formula & symmetry & case & functional & remark & result & experimental value \\
\hline
rhombohedral Ga$_6$N$_5$P & R3, rhombohedral & - & DD-RSH-CAM & - & computed largest gap near E$_F$ 2.553 eV; computed gap between the highest occupied and lowest unoccupied levels 2.553 eV & - \\
HfSnPtSe6 & - & V substituting for Sn in a sheet, 1 in 4 & HISS & doubtful: the cell isn't fully relaxed & valence band maximum below the vacuum level 6.4 eV & - \\
zinc-blende ZnO & - & Ni$_{Zn}$, 1 in every 27 substituted & HSE & doubtful & computed largest gap near E$_F$ 1.381 eV & undoped ZnO (zinc blende, F-43m): band gap = 3.27 eV \\
trigonal Zr$_2$NbCN$_2$ (10$\bar{1}$0) surface & P$\bar{3}$m1, trigonal & film thickness 11.1 Å & GGA-PBEsol & - & workfunction 3.4 eV & - \\
tetragonal Nb$_2$IrPd (1 1 0) surface & P4/mmm, tetragonal & film thickness 7.9 Å & rev-vdW-DF2 & - & workfunction 4.4 eV & - \\
triclinic La$_6$Cu$_3$Zn$_{10}$In$_2$Ga$_9$ & P1, triclinic & intermediate pair & GGA-PBEsol & doubtful & pair interaction energy E$_{int}$ (negative values indicate attraction) 0.201 eV & - \\
ordered InSe$_{0.75}$S$_{0.25}$ & - & nanosheet & HSE & doubtful & CBM depth below vacuum 4.2 eV & - \\
Ni2AlO4 & I41/amd & Si substituting for Al, 1 in 4 & r²SCAN & - & substitutional energy -0.5 eV & - \\
orthorhombic Ba$_3$Mg$_6$Pt$_3$AgAu$_2$ & Fmm2, orthorhombic & - & HSE & - & volume 24 A^3/atom & - \\
orthorhombic Sr$_2$Sn$_2$Bi (1 1 0) surface & Cmmm, orthorhombic & film thickness 8.7 Å & HISS & - & DOS within ~0.2 eV of E$_F$ 0.451 states/eV per atom & - \\
CuTeSeCl & P21/c & sheet, 3 layers & MS1 & - & CBM depth below vacuum 4.1 eV & - \\
orthorhombic LaPdZn$_2$Si & Imm2, orthorhombic & - & GGA-PBEsol & - & volume 18 A^3/atom & - \\
TaCoSr$_{2}$O$_{6}$ & Fm$\bar{3}$m & manganese dopant on a cobalt site, substituted fraction x = 1/4 & r2SCAN+rVV10 & - & total magnetization of the cell 14 μB; highest spin magnetic moment among all atomic sites 2.955 μB & - \\
TaIr & - & film with its surfaces parallel to the (101) planes, approximately 11 Å thick, {210} in cubic notation, with rhodium replacing the outermost iridium & HSE & - & workfunction 4.4 eV & - \\
YSc2S3 & P-3m1 & - & HSEsol+SOC & - & DOS within ~0.2 eV of E$_F$ 0.424 states/eV per atom & - \\
ZnPt$_{9}$La$_{3}$B$_{2}$ & P$\bar{3}$m1 & chlorine dopant on a boron site, substituted fraction x = 1/4 & HSE & - & DOS within ~0.4 eV of E$_F$ 0.181 states/eV per atom & - \\
GeSb2Se4 & R3m & - & LAK & - & average electron effective mass 0.78 m₀ & - \\
orthorhombic CrAlSe$_3$ & Cmc2$_1$, orthorhombic & nanosheet, 2-layer slab & HSE & - & CBM depth below vacuum 4.9 eV & - \\
orthorhombic ordered Ga$_{0.6}$Al$_{0.4}$P$_{0.6}$Sb$_{0.4}$ & Imm2, orthorhombic & - & GGA-PBEsol & - & lowest q = 0 optical phonon frequency ν$_{opt}$ (minus sign if imaginary) 45.97 cm-1 & - \\
cubic Rb$_3$CrF$_6$ & Fm$\bar{3}$m, cubic & - & DD-RSH-CAM & - & magnetic moment per atom 0.3 μB per atom & - \\
trigonal CsRhSe$_2$ (11$\bar{2}$0) surface & P$\bar{3}$m1, trigonal & film thickness 11.6 Å & r2SCAN+D3(BJ)-ATM & - & surface energy 0.6 J/m^2 & - \\
monoclinic Ga$_2$Ti$_2$O$_7$ & P2$_1$/c, monoclinic & - & r²SCAN & - & volume 13 A^3/atom & - \\
monoclinic CaH$_2$ZnSiO$_5$ & Cc, monoclinic & V$_{H}$[0] (site 2 of 2), 40 atoms/cell & r2SCAN50 & doubtful & computed largest gap near E$_F$ 6.717 eV & - \\
hexagonal Gd2O3 & P-3m1 & (0001) surface, 17.5 Å film & LDA & - & highest spin magnetic moment among all atomic sites 6.870 μB & - \\